compound	space group	case	theory	remark	result
NTi	Fm-3m	Fe solute, chemical potentials bounded by the elemental phases or spontaneous vacancy formation, competing compounds not considered	optB86b-vdW on r2SCAN geometries	the same calculation in r2SCAN missed its lab check	equilibrium activation energy of diffusion by Ti vacancies, from its most stable site (Ti-rich) 5.55 eV; equilibrium activation energy of diffusion by N vacancies, from its most stable site (Ti-rich) 2.99 eV; equilibrium activation energy of diffusion by Ti vacancies, from its most stable site (N-rich) 3.04 eV; equilibrium activation energy of diffusion by N vacancies, from its most stable site (N-rich) 10.54 eV
B2Ti	P6/mmm	Mo solute, chemical potentials bounded by the elemental phases or spontaneous vacancy formation, competing compounds not considered	RPBE on r2SCAN geometries	the same calculation in r2SCAN missed its lab check; may not be converged with the cell's size; this route is in doubt	equilibrium activation energy of diffusion by Ti vacancies, from its most stable site (Ti-rich) 11.42 eV; equilibrium activation energy of diffusion by Ti vacancies, from its most stable site (B-rich) 8.32 eV
NTi2	P42/mnm	Li solute, chemical potentials bounded by the elemental phases or spontaneous vacancy formation, competing compounds not considered	optB86b-vdW on r2SCAN geometries	the same calculation in r2SCAN missed its lab check	equilibrium activation energy of diffusion by Ti vacancies, from its most stable site (Ti-rich) 5.89 eV; equilibrium activation energy of diffusion by Ti vacancies, from its most stable site (N-rich) 3.71 eV
Ti5Si3	P63/mcm	dissolved Mo, rich limits set by the pure elements or spontaneous vacancies, ignoring other compounds	optB86b-vdW on r2SCAN geometries	the same calculation in r2SCAN missed its lab check; this route is in doubt	equilibrium activation energy of diffusion by Ti vacancies, from its most stable site (Ti-rich) 5.82 eV; equilibrium activation energy of diffusion by Ti vacancies, from its most stable site (Si-rich) 4.57 eV